Computed values

When RuHfSr2O6 [I4/m, #87] (lattice fixed to that of Sr2TiRuO6) is calculated with r2SCAN meta-GGA, the total magnetic moment per atom is 0.20 μ_B/atom.